Computed values

| formula | symmetry | system | method | result |
|---|---|---|---|---|
| CuCo(CN)₂ | Cc | - | r²SCAN | density 3.33 g/cc; atomization energy per atom 5.19 eV atom⁻¹ |
| ThMnC₂ | Amm2 | double counting: fixed, kelvin: 600 | PBEsol+DMFT at 600 K with a fixed double counting | minimum of the magnetic-ion character at the VBM and at the CBM (DMFT, 0 if gapless or if the gap is set by a wide band) 0.0 % |
| Y₃Cu₃O₇ | Cm | - | r²SCAN | formation energy -2.46 eV atom⁻¹ |
| Tl2InBr3 | Cmcm | - | r2SCAN+rVV10 | formation energy -0.87 eV atom⁻¹ |
| KRuO3 | R-3 | - | r2SCAN+rVV10 | formation energy -1.43 eV atom⁻¹ |
| Fe₂O₂Br | Immm | - | r2SCAN+rVV10 | formation energy -1.25 eV atom⁻¹ |
| K₂Cu₃(AsO₄)₃ | I4̄ | - | r²SCAN | V/N 15.2 Å³ per atom |
| LiO3 | Fdd2 | - | r²SCAN | formation energy -0.59 eV atom⁻¹ |